Computed values

## m-HfO2, Cu interstitial defect next to Hf-site Sn, charge 0, spin 1/2, about C1 symmetry, nucleus: O with 2 Hf at 2.02 to 2.10 Å and 1 Sn at 2.15 Å, 2.15 Å from the atom with the most spin
r²SCAN on HSE06 geometries results
remark: this charge is never the stable one
quadrupolar coupling constant χ of oxygen-17: 1.68 MHz
Voronoi atomic spin population ρ: 0.077 electrons